Computed values

## Cu(111) (clean surface), surface Cu atom (bonded to 9 Cu, and to C and W of the adsorbate; 0.1 Å above the adsorbate-free surface's top heavy atom; one of 2 alike) beside reacted W(CO)6 (split into C5O5W (on Cu) and CO (on Cu)), coverage = 1.14/nm2
RPBE ΔSCF on r2SCAN+rVV10 geometries results
remark: its lab check passed, but had no case like this; other products may be lower
core-level Cu 2p3/2 binding energy (from the Fermi level, calibrated to one measured line): 932.75 eV
core-level Cu 2p3/2 binding-energy shift (relative to the substrate's own line): -0.06 eV